Calculated properties

hexagonal-diamond Ge, -1.2% biaxial strain in the (0001) plane / LDA / lowest optical phonon at the zone centre (negative if imaginary): 52.52 cm⁻¹
YGa₃ intermetallic (Pm-3m, #221) / rSCAN (remark: doubtful) / mean Fermi velocity: 6.902 10⁵ m/s
rhombohedral AgBiSe₂ (R-3m, #166) / PBE (remark: doubtful: it includes the strain energy of another functional's geometry) / formation energy: -0.24 eV per atom [measured: AgBiSe2 (P-3m1): formation enthalpy = -94.1 kJ/mol (298 K, EMF)]
Co₅Ni intermetallic (P2/m, #10), +1.5% biaxial strain in the (001) plane, other dimensions held / PBEsol (remark: doubtful) / energy relative to the unstrained cell: 7.920 meV/atom